Computed values

1. tetragonal lead zirconium niobium oxide (Pb2ZrNbO6) (space group P4/mmm): MACE-MPA-0 (machine-learned potential) formation energy -2.3 eV atom⁻¹
2. hexagonal B2NP (space group P-6m2): PET-OMat-S (machine-learned potential) (remark: doubtful: it includes the strain energy of another functional's geometry) formation energy 0.1 eV atom⁻¹
3. orthorhombic chromium gold boride (Cr3Au9B5) (space group Amm2): PBE formation energy 0.4 eV atom⁻¹
4. orthorhombic In2GaSbAs2 (space group Imm2): PBE+D3(BJ) (remark: doubtful: it includes the strain energy of another functional's geometry) formation energy -0.2 eV atom⁻¹
5. KCa4AsO3 (space group P-6m2): PBE formation energy -1.9 eV atom⁻¹
6. orthorhombic barium zirconium titanium oxide (Ba3ZrTi2O9) (space group Pmm2): vdW-DF2 (remark: doubtful: it includes the strain energy of another functional's geometry) formation energy -3.6 eV atom⁻¹
7. KCuH2O2 (space group C2): PBEsol formation energy -1.0 eV atom⁻¹
8. tetragonal sodium scandium niobium oxide (NaScNb2O6) (space group P4/mmm): MS2 (remark: doubtful: it includes the strain energy of another functional's geometry) formation energy -2.4 eV atom⁻¹